Simulation summary

compound; symmetry; case; theory; remark; result; experimental value
hexagonal CrGa₂; P6/mmm, No. 191; -; MACE-MPA-0 (machine-learned potential); -; mean atomic volume 14.8 Å^3/atom; -
rhombohedral Ag₂As₃CuSr₃; R32, No. 155; at a pressure of 6 GPa; LDA; -; mean atomic volume 21.1 Å^3/atom; -
rhombohedral GeSeSnTe; R3m, No. 160; -; r2SCAN; -; mean atomic volume 28.2 Å^3/atom; -
rhombohedral Ba₂O₉Sc₄Sr; R-3m, No. 166; -; SevenNet-0 (machine-learned potential); -; E_f -3.26 eV per atom; -
cubic IrSn₈Zn₃; Pm-3m, No. 221; -; PBEsol; -; "electronic DOS in a window of about ±0.4 eV centered on the Fermi energy 0.503 states/eV per atom; C11 84.80 GPa; C12 54.14 GPa; C44 -8.86 GPa"; -
cubic ordered Co₂Si₀.₂₅Ge₀.₇₅; Pm-3m, No. 221; -; PBEsol; doubtful; "spin polarization ratio near the Fermi energy -22.74 %; maximum local spin moment 0.231 μB"; -
monoclinic AlClS; P2₁/m, No. 11; -; HSE06+D3; -; lowest optical phonon frequency at Γ (imaginary shown as negative) 63.17 cm^-1; -
β-Al2TiO5; Cmcm; +2% uniaxial strain along [001]; r2SCAN; -; "lowest optical phonon frequency at Γ (imaginary shown as negative) 137.1 cm^-1; mean clamped-ion dielectric constant 3.853; direction-averaged n(0) 1.963"; unstrained Al2TiO5 (Cmcm): refractive index 2.025 (at 589 nm, least principal value)
Sr4Mg4SiGe3; Pm; -; PBEsol; -; mean atomic volume 25.0 Å^3/atom; -
tetragonal Al₄Nb₅TiW₂; I4mm, No. 107; under +1.2% shear between [110] and [001]; PBEsol; without LO-TO splitting; maximum zone-center phonon frequency (no LO-TO splitting) 334 cm^-1; -
Mg4LaAg; P4/mmm; -; r2SCAN; -; lowest optical phonon frequency at Γ (imaginary shown as negative) 63.91 cm^-1; -
ScZr2HgN; P4/mmm; -; r2SCAN; -; mean atomic volume 17.8 Å^3/atom; -
monoclinic Au₃NbSSe₂Te; Cm, No. 8; -; LDA; -; effective mass of electrons 0.26 m_e; -
tetragonal AlMoW₄; P4/mmm, No. 123; -; HISS; -; electronic DOS in a window of about ±0.2 eV centered on the Fermi energy 0.505 states/eV per atom; -
orthorhombic GaMgOP; Pca2₁, No. 29; -; PBEsol; -; "lowest optical phonon frequency at Γ (imaginary shown as negative) 85.25 cm^-1; mean clamped-ion dielectric constant 7.244; direction-averaged n(0) 2.692"; -
rhombohedral KSSeY; R3m, No. 160; -; PBEsol; -; "Voigt–Reuss–Hill shear modulus 27.67 GPa; Young's modulus E in the Hill approximation 68.47 GPa; C11 88.48 GPa; C12 23.87 GPa; C13 24.31 GPa"; -
monoclinic O₆PtSr₂Te; C2/m, No. 12; -; PET-OMAD-S (machine-learned potential); -; "lowest optical phonon frequency at Γ (imaginary shown as negative) 101.5 cm^-1; isotropic average of the lattice thermal conductivity tensor at room temperature 5.886 W m⁻¹ K⁻¹; Tr(κL)/3 at room temperature with zero isotopic mass variance 5.905 W m⁻¹ K⁻¹"; -
monoclinic GaIn₂N₄Sc; Cm, No. 8; -1% (100) biaxial strain; LDA; -; calculated band gap 1.14 eV; -
monoclinic Mo₂ReSSe₅; Cm, No. 8; -2.4% (001) biaxial strain; r²SCAN+rVV10; -; "electronic DOS in a window of about ±0.2 eV centered on the Fermi energy 0.412 states/eV per atom; strain energy Es 11.84 meV/atom; avg. in-plane stress (+ = tension) -4.219 GPa"; -
hexagonal AlLaPd₂; P6₃/mmc, No. 194; -; SevenNet-l3i5 (machine-learned potential); -; bulk modulus K 91 GPa; -
orthorhombic AlCuMo₃Nb₃; Pmm2, No. 25; -; HSE06; doubtful: it includes the strain energy of another functional's geometry; E_f -0.01 eV per atom; -
GePtO4; I41md; -; r²SCAN-L; -; directionally averaged hole effective mass (harmonic mean) 1.931 m_e; -
orthorhombic GaPtRhZn; Pmmm, No. 47; -; PBEsol; -; mean atomic volume 13.7 Å^3/atom; -
trigonal Cd₅HgS₃Se₃; P3m1, No. 156; -; HSE06; without LO-TO splitting; maximum zone-center phonon frequency (no LO-TO splitting) 289 cm^-1; -
trigonal CuNiP₂; P-3m1, No. 164; -; PET-OMat-S (machine-learned potential); -; "Voigt–Reuss–Hill shear modulus 34.06 GPa; Young's modulus E in the Hill approximation 93.70 GPa; C11 189.0 GPa; C12 117.0 GPa; C13 72.31 GPa; C33 225.9 GPa"; -
cubic CoFeNbSi; F-43m, No. 216; -; PET-OMat-S (machine-learned potential); -; E_f -0.37 eV per atom; -
orthorhombic AuS₃SrY; Cmcm, No. 63; -; PET-OMat-S (machine-learned potential); -; mean atomic volume 23.1 Å^3/atom; -
monoclinic Co₃Cs₂KSe₆; C2/m, No. 12; +2.4% equibiaxial strain in (100), other strain components zero; PBEsol; without LO-TO splitting; maximum zone-center phonon frequency (no LO-TO splitting) 258 cm^-1; -
SrLaAgS3; C2/m; -; HSE06; -; calculated band gap 1.94 eV; -
tetragonal LiNa₂S₄Ta; P-42m, No. 111; uniaxial strain ∥ [100]: +2%; TPSSh; -; calculated lowest direct bandgap 4.147 eV; -
trigonal BiFTe; P3m1, No. 156; -; PBEsol+D3(BJ); doubtful: it relaxed to a cell whose proportions differ from the given one's by over 8%; "directionally averaged hole effective mass (harmonic mean) 0.322 m_e; Voigt–Reuss–Hill shear modulus 22.33 GPa; Young's modulus E in the Hill approximation 58.85 GPa; C11 120.0 GPa; C12 58.27 GPa"; -
orthorhombic ordered Mg₀.₅Zn₀.₅Se; Pmma, No. 51; -; vdW-DF-cx; -; calculated band gap 1.52 eV; -